Calculated properties

cyclo-CCCH(O)CHCH adsorption structure on Ir(211) | RPBE//rev-vdW-DF2 (remark: the same calculation in rev-vdW-DF2 missed its lab check) | energy of formation from H₂O(g), CH₄(g) and H₂(g) 7.72 eV